Simulation summary

With DFT-r2SCAN, we obtain for Sr2Mg2Pd (C2/c) a Pd 4d orbital occupancy per atom of 9.7 and an occupied Pd 4d band center relative to the Fermi level of -2.89 eV.
Calculations on AgAu3Zn8 (Fmmm) with DFT-r2SCAN yield an Ag 4d orbital occupancy per atom of 9.9, an occupied Ag 4d band center relative to the Fermi level of -5.33 eV, an Au 5d orbital occupancy per atom of 9.8, an occupied Au 5d band center relative to the Fermi level of -5.03 eV, a Zn 3d orbital occupancy per atom of 10 and an occupied Zn 3d band center relative to the Fermi level of -7.54 eV.
With DFT-r2SCAN, we obtain for VCr2Ru5 (Fmm2) a V 3d orbital occupancy per atom of 3.8, an occupied V 3d band center relative to the Fermi level of -2.03 eV, a Cr 3d orbital occupancy per atom of 5.0, an occupied Cr 3d band center relative to the Fermi level of -2.05 eV, a Ru 4d orbital occupancy per atom of 7.3 and an occupied Ru 4d band center relative to the Fermi level of -2.87 eV.
With r²SCAN+rVV10, we obtain for C12H12F4I2N2 (P-1) a C 2p orbital occupancy per atom of 2.7, a centroid of the occupied C 2p PDOS (E_VBM = 0) of -5.82 eV, a H 1s orbital occupancy per atom of 0.7, a centroid of the occupied H 1s PDOS (E_VBM = 0) of -5.89 eV, a N 2p orbital occupancy per atom of 3.5 and a centroid of the occupied N 2p PDOS (E_VBM = 0) of -4.90 eV.
Calculations on C4H12O6P2 (P-1) with r²SCAN+rVV10 yield an O 2p orbital occupancy per atom of 5.0 and a centroid of the occupied O 2p PDOS (E_VBM = 0) of -2.79 eV.
Calculations on Hf3MnRu4 (P4/mmm) with DFT-r2SCAN yield a Hf 5d orbital occupancy per atom of 2.9, an occupied Hf 5d band center relative to the Fermi level of -2.75 eV, a Mn 3d orbital occupancy per atom of 5.5, an occupied Mn 3d band center relative to the Fermi level of -2.74 eV, a Ru 4d orbital occupancy per atom of 7.4 and an occupied Ru 4d band center relative to the Fermi level of -2.40 eV.
Calculations on Fe2PdPt9 (P4/mmm) with DFT-r2SCAN yield a Fe 3d orbital occupancy per atom of 6.4, an occupied Fe 3d band center relative to the Fermi level of -4.12 eV, a Pd 4d orbital occupancy per atom of 9.2, an occupied Pd 4d band center relative to the Fermi level of -2.76 eV, a Pt 5d orbital occupancy per atom of 9.0 and an occupied Pt 5d band center relative to the Fermi level of -3.57 eV.
Calculations on K2Pt(CO3)2 (C2/m) with DFT-r2SCAN yield a K 3p orbital occupancy per atom of 6.0, a centroid of the occupied K 3p PDOS (E_VBM = 0) of -12.51 eV, a Pt 5d orbital occupancy per atom of 8.4, a centroid of the occupied Pt 5d PDOS (E_VBM = 0) of -1.80 eV, a C 2p orbital occupancy per atom of 1.4 and a centroid of the occupied C 2p PDOS (E_VBM = 0) of -7.30 eV.
Calculations on YPtSn2 (P4/nmm) with DFT-r2SCAN yield a Sn 5p orbital occupancy per atom of 2.7 and an occupied Sn 5p band center relative to the Fermi level of -3.49 eV.
With DFT-r2SCAN, we obtain for NpIr2P2 (P4/nmm) a Np 6d orbital occupancy per atom of 2.6, an occupied Np 6d band center relative to the Fermi level of -3.77 eV, a Np 5f orbital occupancy per atom of 4.2, an occupied Np 5f band center relative to the Fermi level of -0.79 eV, an Ir 5d orbital occupancy per atom of 7.8 and an occupied Ir 5d band center relative to the Fermi level of -3.89 eV.
Calculations on EuZnSn (Pnma) with DFT-r2SCAN yield a Sn 5s orbital occupancy per atom of 1.4, an occupied Sn 5s band center relative to the Fermi level of -7.73 eV, a Sn 5p orbital occupancy per atom of 3.4 and an occupied Sn 5p band center relative to the Fermi level of -2.43 eV.
Calculations on NaV2O5 (Pmn21) with r²SCAN+U yield a V 3d orbital occupancy per atom of 3.0, a centroid of the occupied V 3d PDOS (E_VBM = 0) of -4.44 eV, an O 2p orbital occupancy per atom of 4.8 and a centroid of the occupied O 2p PDOS (E_VBM = 0) of -4.12 eV.